Calculated properties

1. CrWV2 (Immm, no. 71): r²SCAN L* (CIELAB colour) 80, a* value 0.00, color parameter b* -1, C*ab 1
2. In3Pd2Ba3 (Cmcm, no. 63): r²SCAN L* (CIELAB colour) 75, a* value 0.00, color parameter b* 2, C*ab 2
3. Pd8TeSe2 (C2/m, no. 12): r²SCAN L* (CIELAB colour) 77, a* value 3, color parameter b* 2, C*ab 3
4. LaBe3P3 (Pnma): r²SCAN L* (CIELAB colour) 68, a* value 0.00, color parameter b* -5, C*ab 5
5. Ga4Au3NiCa2 (P-4m2, no. 115): r²SCAN L* (CIELAB colour) 84, a* value 1, color parameter b* 3, C*ab 3
6. Sc2PtSi (Amm2): r²SCAN L* (CIELAB colour) 79, a* value -4, color parameter b* 12, C*ab 12
7. BaAg3In2 (P6/mmm): r²SCAN L* (CIELAB colour) 86, a* value -2, color parameter b* 6, C*ab 6
8. Cu2ScLa (R-3m, no. 166): r²SCAN L* (CIELAB colour) 78, a* value 4, color parameter b* 3, C*ab 5
9. MgNiAs (Pnma): r²SCAN L* (CIELAB colour) 69, a* value -3, color parameter b* -5, C*ab 6
10. NbZr3Hf3N8 (R-3m, no. 166): r²SCAN L* (CIELAB colour) 78, a* value 23, color parameter b* 46, C*ab 52
11. Au6Ca2Si3 (P-62m, no. 189): r²SCAN L* (CIELAB colour) 81, a* value 0.00, color parameter b* 8, C*ab 8
12. ZnNiLa3 (C2/m, no. 12): r²SCAN L* (CIELAB colour) 84, a* value -2, color parameter b* 1, C*ab 2